Computed values

Calculations on CdZnSn2O6 (space group R3) with PBE yield an a-axis length of 5.478 Å, a lattice parameter c of 14.70 Å, a D_calc of 6.665 g/cm³, an average nearest-neighbor distance of 2.088 Å, a minimum distance from Zn to its nearest neighbors of 2.075 Å and a longest Zn bond length in the first coordination shell of 2.075 Å.

Calculations on HfMoN2 (space group P-6m2) (-2% isotropic strain within the (0001) plane) with PBE yield an a-axis length of 2.945 Å, a lattice parameter c of 5.668 Å, a D_calc of 11.80 g/cm³, an average nearest-neighbor distance of 2.185 Å, a minimum distance from Hf to its nearest neighbors of 2.272 Å and a longest Hf bond length in the first coordination shell of 2.272 Å.